First-principles data

N12 predicts that In2TeSe [Ima2, No. 46] (remark: doubtful: the cell and its end members may not have kept one structure) has an energy of mixing from InTe and InSe in the I4/mcm structure of 10.02 meV/atom.